Simulation summary

[GFN1-xTB (tight binding)] monoclinic In2Al5GaB2P10 (#8) (remark: doubtful: it includes the strain energy of another functional's geometry): mixing energy relative to InGa3BP5 and InAl3BP5 in the R3m structure = -18.15 meV atom⁻¹